Calculated properties

With rev-vdW-DF2//r2SCAN+rVV10, we obtain for the reaction O-SiHCl2* + NH3 → O-SiCl2(NH2)* + H2 (co-reactant's ligand exchange; following O-H* + SiHCl3 → O-SiHCl2* + HCl; the grafted Si is bonded to one O of the surface) on α-cristobalite SiO2(101) with 4.9 single silanols per nm² (1.63 nm² cell) (remark: r2SCAN+rVV10 missed its lab check on barriers) a barrier height ΔE‡ referenced to the adsorbed reactant state of 1.36 eV, an ETS relative to the separated reactants of 0.69 eV and a reverse barrier from the adsorbed products of 1.50 eV.